Simulation summary

crystal; space group; case; method; result; measured
CrN2; P63/mmc; -; r²SCAN, quasi-harmonic to first order; "mean linear thermal expansion coefficient at 300 K from r2SCAN 3.7 ppm/K; r²SCAN mean coefficient of linear thermal expansion (CLTE) between 300 and 1000 K 5.6 ppm/K; Grüneisen γ (300 K, r²SCAN) 1.22; r2SCAN thermal pressure coefficient at 300 K 3.49 MPa/K"; -
AlB2-type ZrB₂; -; -; phonons alone in r²SCAN, at 300 K; "electron λ_mfp (300 K, r2SCAN, any SOC correction applied) 47.2 nm; intrinsic (phonon-limited) resistivity ρ at 300 K 5.16 μΩ cm"; resistivity = 9.2 μΩ cm (298 K)
orthorhombic Ti₃WMo₂B₄; Amm2; -; r²SCAN; "ħω_p (r²SCAN) 3.95 eV; r2SCAN resistivity of a square wire of width 8 nm at 300 K 16.2 μΩ cm; r2SCAN electron-phonon resistivity at 77 K in the Ziman approximation 0.98 μΩ cm; r2SCAN Drude scattering time τ at 300 K 19.1 fs; phonon-limited TCR at 300 K 0.459 % per K; resistivity anisotropy ρ_max/ρ_min (r2SCAN) 2.65"; -
orthorhombic Co₂AlO₄; Imma; -; r²SCAN; compression modulus 219 GPa; -
monoclinic SrAlTaO₅; C2/c; -; HSE; computed band gap 5.6 eV; -
Gd3Si2O8Br; Ima2; -; HSE; computed minimum direct band gap 5.66 eV; -
tetragonal CaZrMn₄Si₄; P4/mmm; (001) face; r²SCAN; E_vac − E_F 2.2 eV; -
tetragonal SrTa₂Ir₂; I4/mmm; -; r²SCAN; formation energy -0.5 eV atom⁻¹; -
hexagonal Sc₃SnN₂; P6₃/mmc; -; r²SCAN; "shear modulus 99 GPa; Young's modulus of elasticity 240 GPa"; -
monoclinic CeVO₄F; C2/m; -; r²SCAN+U; "shear modulus 29 GPa; Young's modulus of elasticity 79 GPa"; -
monoclinic Y₂MnFeO₆; P2₁/c; -; HSE06, on the structure from r²SCAN+U; high-frequency relative permittivity 5.00; -
rhombohedral Zn₂SiO₄; R3̄; gap: own, wavelength: 589, thickness: 500; r²SCAN with independent particles and r²SCAN's gap, at long wavelengths; "independent-particle refractive index in the long-wavelength limit 1.73; Δn(ω→0) in the IPA 0.022"; refractive index = 1.69 (willemite, at 589 nm, single value), size of the birefringence = 0.02 (rhombohedral)
monoclinic Mg₃Al₂N₄; C2/c; -; r²SCANh; volume per atom 11 A^3/atom; -
ZnO; -; -; B3LYP; "computed minimum direct band gap 2.78 eV; density 5.51 g/cc; signed distance to the hull of all other phases (positive above) -1030 meV atom⁻¹"; band gap = 3.44 eV, density = 5.675 g/cm³ (zincite, at STP)
monoclinic ScGaO₃; C2/m; -; HSE; computed band gap 5.3 eV; -
monoclinic Ti₂VO₄; C2/m; -; r²SCAN+U; volume per atom 11 A^3/atom; -